Crystal & Symmetry & System & Method & Remark & Result & experiment \\
\hline
tetragonal ordered Hf$_{0.5}$Zr$_{0.5}$GeO$_4$ & I-4 & - & PBE & - & theoretical maximum bandgap in the neighbourhood of the Fermi energy 3.955 eV; theoretical highest occupied to lowest unoccupied eigenvalue gap 3.955 eV & - \\
CoAl & - & (110) film, about 8 Å thick & PBEsol & - & vacuum work function 4.94 eV & - \\
trigonal MgZn$_2$S$_2$Se & P3m1 & - & PET-OMAD-S+D3(BJ) (machine-learned potential) & - & lowest optical phonon frequency at Γ (imaginary shown as negative) 48.12 cm⁻¹ & - \\
VWS2Te2 & P3m1, no. 156 & point defect Br_Te (next to 3 V), site fraction 1/8 & LDA & doubtful: it includes the strain energy of another functional's geometry & ΔE$_{sub}$ -1.17 eV & - \\
monoclinic Al$_2$Cu (100) surface & C2/m & 6.7 Å slab & PBEsol+D3 & doubtful: it includes the strain energy of another functional's geometry & surface formation energy 1.40 J m-2 & - \\
monoclinic ordered WSe$_{1.5}$Te$_{0.5}$ & C2/m & - & r2SCAN+D3(BJ) & - & average layer-to-layer distance 6.736 Å & - \\
BaTi2Sb2S & P4/mmm & neutral Ti vacancy, 24-atom cell & PBEsol & - & DOS near E$_F$ (about ±0.4 eV) 0.771 states/eV per atom; spin polarization near the Fermi level 22.13 %; M$_{tot}$ per cell 4.968 μ_B; maximum local spin moment 0.636 μ_B & - \\
triclinic As$_2$S$_3$ & P-1 & nanosheet, 1L nanosheet & PBE+D3(BJ) & - & VBM depth below vacuum 5.61 eV & - \\
monoclinic MgSc$_4$In$_2$HfO$_{12}$ & C2 & - & WC & doubtful & directionally averaged hole effective mass (harmonic mean) 2.442 m0 & - \\
ZnO & - & thin (10-10)-oriented layer, thickness ≈ 8 Å & PBEsol & - & VBM depth below vacuum 5.85 eV & - \\
tetragonal ordered Ba$_{0.5}$Sr$_{0.5}$TiO$_3$ & I4mm & - & MACE-MPA-0+D3(BJ) (machine-learned potential) & - & volume 12.5 Å³ per atom & - \\
cubic BN (110) surface & F-43m & 11.5 Å slab & PBEsol & - & EA 4.31 eV & BN (cubic, F-43m): electron affinity = -0.3 eV \\
hexagonal Zr$_2$AlN & P6$_3$/mmc & - & PBEsol & - & a 3.223 Å; lattice constant c 14.32 Å & - \\
orthorhombic Nb$_3$AsP$_2$ & Imm2 & $\mathrm{Pb_{As}}$ (site 2 of 2), Pb doping level: 16.7% & r2SCAN & - & a 3.407 Å; unit-cell parameter b 10.19 Å; lattice constant c 11.55 Å; average nearest-neighbor distance at the 6-coordinate dopant site 2.746 Å; change in cell volume per atom 1.557 % & - \\
rhombohedral TlBiSeTe (11-20) surface & R3m & 8.7 Å slab & HSEsol & - & EA 3.67 eV & - \\
GeSiO4 & Pc & (010) surface, 14.1 Å film & PBEsol & - & mean nearest-neighbor separation 1.647 Å; z$_{max}$ − z$_{min}$ of the slab's atomic positions 13.44 Å; shortest nearest-neighbor distance 1.620 Å & - \\
trigonal YAgSe$_2$ & P3m1 & - & LDA & - & lowest optical phonon frequency at Γ (imaginary shown as negative) 68.15 cm⁻¹ & - \\
zinc-blende InAs & F-43m & neutral As vacancy, 32-atom cell & PBEsol & doubtful & M$_{tot}$ per cell 0.270 μ_B; maximum local spin moment 0.015 μ_B & - \\
AgSnSe2 & R-3m & (11-20) surface, 6.1 Å film & PBE & - & mean nearest-neighbor separation 2.700 Å; z$_{max}$ − z$_{min}$ of the slab's atomic positions 4.173 Å; shortest nearest-neighbor distance 2.643 Å & - \\
KNa3Te2O6 & P-3 & - & HSE06 & doubtful: it includes the strain energy of another functional's geometry & excess enthalpy over a mechanical mixture of P-3 K$_2$TeO$_3$ and P-3 Na$_2$TeO$_3$ 23.62 meV/atom & - \\
Nb2MoN3 & Cmcm & (100) surface, 8.8 Å film & LDA & - & mean nearest-neighbor separation 2.099 Å; z$_{max}$ − z$_{min}$ of the slab's atomic positions 7.141 Å; shortest nearest-neighbor distance 2.029 Å & - \\
tetragonal ordered Mg$_{0.5}$Zn$_{0.5}$O (110) surface & P4/mmm & 8.5 Å slab & r2SCAN & - & mean nearest-neighbor separation 2.106 Å; z$_{max}$ − z$_{min}$ of the slab's atomic positions 6.463 Å; shortest nearest-neighbor distance 2.090 Å & - \\
monoclinic ordered Sn$_{0.125}$Ge$_{0.25}$Si$_{0.625}$ & Cm & - & r2SCAN & - & volume 22.4 Å³ per atom & - \\
rhombohedral Co$_3$Cu$_3$Al$_2$ & R-3m & - & PBEsol & - & DOS near E$_F$ (about ±0.2 eV) 0.807 states/eV per atom; spin polarization near the Fermi level -45.16 %; maximum local spin moment 1.266 μ_B & - \\